Task: estimate the B3LYP-D4/C-PCM with 12 explicit outer waters result for the [In(NH2OH)3(H2O)3]3+ cation in aqueous media (octahedral, singlet, ligand bound by 3 O on N, protonated at amine N ×3; ligand, in any protonation state: hydroxylamine).
Answer: mean bond length from In to the ligand's O on N 2.197 Å, mean In–O(H2O) bond length 2.200 Å, number of H-bonds donated by the solute to the outer waters 10 and number of H-bonds accepted by the solute from the outer waters 4